DD-RSH-CAM gives a Hf atom occupying an In lattice site (HfIn) in zinc-blende InP a transition level below conduction band (+1/0) of 0.00 eV.

r²SCAN+rVV10 gives the (001) surface of MnInAlSe4 in I-4, no. 82 (terminated by half a layer of Al over 2 Se) a surface energy of 0.82 J/m2.